According to DFT (r2SCAN), a neutral Rh vacancy (5-fold site) in La₂Rh₃GaSi₄ (space group P4̄m2, tetragonal) (periodic cell with 30 atoms) has a density of states within about 0.4 eV of the Fermi level of 0.462 states/eV per atom.
At the OFR2 level, MnPd4Cu4 (space group I4/mmm) shows a computed band gap of 0.00 eV.
According to hybrid DFT (HSE06), Hg replacing Zn (site 2 of 6) in CdZn₆S₇ (space group R3m, rhombohedral) (1 out of 18) (remark: doubtful: it includes the strain energy of another functional's geometry) has a substitution energy of 1.52 eV.
According to HISS, the (11-20) surface of Sc3Zr (space group P-6m2) (8.1 Å film) (remark: doubtful: it includes the strain energy of another functional's geometry) has a surface energy of 1.41 J/m2.
According to vdW-DF2, Sc substituting for La in Ba2LaFeO6 (space group Fm-3m) (1 in 4) has a net spin moment of the cell of 12 μB and a largest spin moment on one atom of 2.381 μB.
According to r2SCAN+D4, a neutral Ba vacancy in α-BaCu₂S₂ (40 atoms per supercell, pure elements as reference) has a defect formation energy of 4.63 eV.
According to AM05, a (110)-oriented Ag₄Cu surface (space group P4/nmm, tetragonal) (8.1 Å slab) (remark: doubtful: it includes the strain energy of another functional's geometry) has a surface energy of 1.22 J/m2.
According to hybrid DFT (HSE06), a neutral Mg vacancy in CaMgCu (space group P31m) (27-atom cell, from the pure elements) (remark: doubtful: it includes the strain energy of another functional's geometry) has a defect formation energy of 0.94 eV.